Formula  Symmetry  Case  Functional  Remark  Result
TiNi3PtAl  I4/mmm  -  r2SCAN  -  volume 12 Å³/atom
NaI (100) grown on CdZnTe2 (001) [zincblende (100)]  -  -  r²SCAN+rVV10 with HSE06 band edges  -  valence band offset of NaI with respect to CdZnTe2 -1.82 eV; conduction band offset of NaI with respect to CdZnTe2 1.12 eV
MgTe (11-20) on a TlCl (100) substrate  -  -  r²SCAN+rVV10  -  interfacial work of separation 0.345 J/m²; closest atomic contact across the interface 2.47 Å; interface dipole barrier 1.58 eV
La3Pt on amorphous HfO2  -  -  r2SCAN  a learned potential made the glass  work function Φ of the detached electrode 2.66 eV
CaSnO3/LaScO3 heterostructure, (001) orientation, at the in-plane lattice constant of LaScO3  -  -  a dielectric-dependent hybrid + SOC  -  valence band offset of CaSnO3 with respect to LaScO3 -0.688 eV; calculated Eg(CaSnO3) 4.53 eV; calculated Eg(LaScO3) 6.17 eV
SnInRh3  R-3m, rhombohedral  -  r2SCAN  -  enthalpy of formation -0.3 eV/atom
NaBr (100) on an InN (11-20) substrate  -  -  r²SCAN+rVV10  -  interfacial work of separation 1.00 J/m²; closest atomic contact across the interface 2.35 Å; interface dipole barrier -0.965 eV
MgBr2 (0001) grown on GeAsSe (001)  -  -  r²SCAN+rVV10 with HSE06 band edges  -  valence band offset of MgBr2 with respect to GeAsSe -1.91 eV; conduction band offset of MgBr2 with respect to GeAsSe 1.27 eV
Au (111) on a hexagonal Si3N4 (10-10) substrate  -  -  r²SCAN+rVV10  -  closest atomic contact across the interface 2.20 Å; interface dipole barrier -1.46 eV
interface between PtZr and a-Al2O3  -  -  r2SCAN  a learned potential made the glass; this method failed a lab check: effective work function on HfO₂  effective work function 3.92 eV
Ta3P  I-4, tetragonal  -  r2SCAN  -  total magnetic moment per atom 0.0 μB per atom
Tl2Ge2O7  P21/c  carriers: electrons  HSE06  -  minimum eigenvalue of the electron effective mass tensor at the HSE06 level 0.22 m_e; HSE06 conduction-band effective mass in the heavy-mass direction 0.25 m_e; HSE06 electron DOS mass 0.23 m_e; assured conduction-band density of states effective mass at the HSE06 level 0.23 m_e; n-type Fermi surface complexity factor Nv*K* from HSE06 1; assured n-type complexity factor calculated with the HSE06 hybrid functional 1